Calculations on VWC (Pmn2_1) with PBEsol yield a formation energy of -0.38 eV per atom.
With PBE, we obtain for NbWCo6 (P-6m2) a formation energy of -0.12 eV per atom.